DFT results

[r²SCAN] amorphous InGaZnO4, O atom (bonded to 1 In, 1 Ga and 2 Zn; 3.75 Å from the defect) at interstitial H (charge -1; as a hydroxyl; nearest metals Zn at 2.4 Å, Ga at 2.4 Å, Zn at 2.5 Å, In at 2.7 Å and In at 2.8 Å) (remark: not checked against measurements; a learned potential made the glass; metals trap two of the electrons, and in HSE06 such forms are almost never as stable as charge +1; without the cell's charged background, about 0.2 eV higher per unit of positive charge; with the core hole its sign may differ): O 1s binding energy shift in the initial-state approximation, relative to the O mean in the pristine film = 0.16 eV, initial-state chemical shift of the O 1s XPS binding energy from the same atom's defect-free value = 0.13 eV